DFT results

DFT (PBEsol) predicts that Ga incorporated on the Ge sublattice (Ga(Ge)) in V5B2Ge in Fmmm, #69 (substituted fraction x = 1/4) (remark: doubtful: it relaxed to a cell whose proportions differ from the given one's by over 8%) has a substitution energy of 1.04 eV. hybrid DFT (HSE06) predicts that Sc3CoIn2 in P4/mmm has a calculated band gap of 0.00 eV. DFT (LDA) predicts that Te substituting for As (site 2 of 2) in B3N2As in P3m1 (1 in 8) (remark: doubtful) has a density of states within about 0.4 eV of the Fermi level of 0.161 states/eV per atom. TM gives ordered LiTiPtAl0.75Ga0.25 in I4mm, #107 (remark: doubtful: it includes the strain energy of another functional's geometry) an energy of mixing from LiTiPtGa and LiTiPtAl in the P4/nmm structure of 1.534 meV/atom.